According to PET-OMat-S (machine-learned potential), hexagonal Sr-Cd-Ag compound SrCd6Ag4 (space group P-6m2, hexagonal) has a heat of formation of -0.1 eV per atom.

According to r²SCAN+D3(BJ), trigonal LaPtI (lanthanum platinum iodide) (space group P-3m1, trigonal) has a heat of formation of -1.6 eV per atom.